Computed values

Crystal, Space group, Functional, Result
BaPt4Zn9, I4/mcm, r2SCAN, shortest Pt–Zn bond length 2.55 Å; d_NN(Zn–Zn) 2.57 Å; shortest Ba–Zn bond length 3.53 Å
BaAu10In, Pmmm, r2SCAN, absolute value of the nuclear quadrupole coupling constant of indium 307 MHz; highest In NQR frequency 49.9 MHz
CaLa8S12, Cc, r2SCAN, 5d orbital population per La atom (occupied states) 1.8; 4f orbital population per La atom (occupied states) 0.2; centroid of the occupied La 4f PDOS (E_F = 0) -3.33 eV; 3p orbital population per S atom (occupied states) 4.7; centroid of the occupied S 3p PDOS (E_F = 0) -4.48 eV
La2YAgS5, Cmc21, r2SCAN, energy separation between the two highest valence bands 0.43 eV